## Ta9MnFe10Sb10 (P-4m2, #115), double counting: fixed, bands: r2scan, kelvin: 600
r²SCAN+DMFT at 600 K with a fixed double counting, paramagnetic, with an assumed rate for phonons results
DMFT resistivity at 600 K: 3205 μΩ·cm

## skutterudite Ge3Ir2Se3(10-11) surface
DFT (r2SCAN) results
specific surface energy: 1.01 J/m2

## FeCoSi2 (P21), (10-1) surface
DFT (r2SCAN) results
specific surface energy: 2.19 J/m2

## CeTiN2 (Pnma, #62)
DFT (r2SCAN) results
volume: 12.7 Å³/atom

## PaOs2 (Fd-3m, #227)
DFT (r2SCAN) results
net spin moment: 0.00 μB per atom

## Ba2PdCu(0001) surface (P63/mmc, #194)
r²SCAN+rVV10 results
specific surface energy: 0.28 J/m2

## CaTi2O2N2 (R-3m, #166)
hybrid DFT (HSE06) results
highest Γ-point phonon frequency without LO–TO splitting (HSE06): 865 cm-1
HSE06 integrated intensity of the strongest infrared band: 5901 km/mol per formula unit
volume-normalized sum of all IR mode intensities calculated with HSE06: 134.47 km/mol per Å³
HSE06-calculated ratio of the strongest infrared line's strength to the summed strength of all lines: 51 %
ν (strongest IR line, HSE06): 526 cm-1

## Co3Si2P4 (P21/c)
DFT (r2SCAN) results
B0: 168 GPa

## low-temperature monoclinic barium bismuthate (P21/c, #14)
DFT (r2SCAN) results
formation energy from the elements: -2.00 eV per atom

## LiC5 (C2/m)
DFT (r2SCAN) results
ρ: 2.24 g/cm^3
energy above the lowest-energy combination of other phases: 19 meV atom⁻¹
cohesive energy per atom: 6.62 eV per atom
D(EF): 0.16 per eV per atom

## Cd2ZnSe2S (Cmc21)
PBEsol, with the gap widened to HSE06's results
ion-clamped dielectric constant (Eg increased to the HSE06 value): 5.8
static relative permittivity εr with the bandgap opened to match HSE06: 9.3

## LaZn13 (Fm-3c, #226)
DFT (r2SCAN) results
ρ: 7.51 g/cm^3
energy above the lowest-energy combination of other phases: -19 meV atom⁻¹
cohesive energy per atom: 1.90 eV per atom
D(EF): 0.25 per eV per atom

## chalcopyrite CuAlS2 (I-42d)
SCAN results
net spin moment: 0.00 μB per atom

## CaScO(BO3) (Pnma, #62)
a fit to the RPA's screening (on r²SCAN's bands) results
range-separation parameter μ: 1.44 Å⁻¹

## YTiRuO6 (P21/m)
DFT (r2SCAN) results
B0: 130 GPa

## RbCuCdTe2(210) surface (Pnma, #62)
r²SCAN+rVV10 results
specific surface energy: 0.41 J/m2